WC run on niobium monophosphide (NbP) (Fm-3m) finished: average volume per atom = 16 Å3/atom
GFN1-xTB (tight binding) run on ordered WS0.5Se1.5 (P3m1) finished: electron effective mass m* = 0.61 m₀
LAK run on N2PbV (R-3m), external pressure of 12 GPa finished: calculated E_gap = 0.0 eV
PBE run on Ir3SeTe5 (Cm), under biaxial strain of -0.8% in the (010) plane finished: longest Ir–X distance (X = first-shell neighbor) = 2.730 Å, out-of-plane strain ε⊥ for the (010) orientation = 0.523 %
PBEsol run on ordered BiSbSe0.5S1.5Te, nanosheet finished: conduction band minimum below the vacuum level = 4.8 eV
r²SCAN run on ordered Ga0.5Al0.5Sb0.25P0.25As0.5 (Aem2), under biaxial strain of -3% in the (010) plane finished: longest Ga–X distance (X = first-shell neighbor) = 2.561 Å, out-of-plane strain ε⊥ for the (010) orientation = 1.919 %
PBE run on H6SiZn (Imma) finished: D_calc = 1.737 g/cc, mean nearest-neighbour distance = 1.621 Å, lattice parameter along the a axis = 6.357 Å, b = 6.415 Å, c = 9.330 Å, mean Si-site bond distance (CN = 6) = 1.613 Å
PET-OMat-S (machine-learned potential) run on Sn3Si5 (P3m1) finished: average volume per atom = 26 Å3/atom
GFN1-xTB (tight binding) run on GePbSi14 (P-42m) finished: lowest q = 0 optical phonon frequency ν_opt (minus sign if imaginary) = 54.28 cm^-1
PBE+D3(BJ) run on V2WMoS8 (Pmm2), +3% biaxial strain in the (010) plane finished: lattice parameter along the a axis = 3.238 Å, b = 11.63 Å, c = 5.615 Å, D_calc = 5.010 g/cc, mean nearest-neighbour distance = 2.376 Å, shortest center-to-vertex distance in the Mo coordination polyhedron = 2.404 Å
MACE-MPA-0 (machine-learned potential) run on skutterudite LaP12Ru4 (remark: without LO-TO splitting) finished: ω_max(Γ) = 410 cm^-1
SevenNet-0 (machine-learned potential) run on O6Pb2SnZr (P4/mmm), keeping the Ba2ZrSnO6 lattice finished: lowest q = 0 optical phonon frequency ν_opt (minus sign if imaginary) = -123.3 cm^-1
PBE run on F2LuN2V (P-4m2), keeping the LuTaN2F2 lattice (remark: doubtful) finished: mean nearest-neighbour distance = 2.003 Å
r2SCAN+rVV10 run on SiIn (F-43m) finished: calculated E_gap = 0.0 eV
PBEsol run on ordered In0.25Al0.75N (P3m1), under biaxial strain of -1% in the (0001) plane finished: E(ε) − E(0) = 2.863 meV per atom, average in-plane stress (σxx + σyy)/2 (tensile > 0) = -3.851 GPa
PBEsol run on MgPbZrHfO6 (I-4) finished: D_calc = 7.781 g/cc, mean nearest-neighbour distance = 2.145 Å, lattice parameter along the a axis = 5.572 Å, c = 8.212 Å, mean Mg-site bond distance (CN = 8) = 2.495 Å
r²SCAN run on Co3GeIrSi3 (R3) (remark: without LO-TO splitting) finished: ω_max(Γ) = 410 cm^-1
PET-OMAD-S (machine-learned potential) run on C5Ta4V (I4/mmm), under uniaxial strain of +3% in the [100] direction finished: E(ε) − E(0) = 10.51 meV per atom, uniaxial normal stress (compression negative) = 10.77 GPa
PBE+D3(BJ) run on In2SeS (P-6m2) finished: formation energy per atom = -0.5 eV/atom
SCAN run on chromous oxide (CrO) (P4_2/mmc), under biaxial strain of +0.8% in the (001) plane finished: average volume per atom = 12 Å3/atom
PBE run on PdNiZn2 (Pmmm), +2.4% shear strain between [100] and [001] finished: mean nearest-neighbour distance = 2.557 Å, shortest center-to-vertex distance in the Pd coordination polyhedron = 2.632 Å, longest Pd–X distance (X = first-shell neighbor) = 2.829 Å
LDA run on ordered RuGe0.25Si0.75 (R3), keeping the Ni4GeSi3 lattice (remark: doubtful: the gap is so narrow that the bands may be crossed or inverted) finished: calculated smallest direct gap = 0.225 eV
MACE-MPA-0 (machine-learned potential) run on AgCuIn2 (Pmm2) finished: average volume per atom = 20 Å3/atom
PBEsol run on NaTaSe3 (R3c) finished: lowest q = 0 optical phonon frequency ν_opt (minus sign if imaginary) = 30.08 cm^-1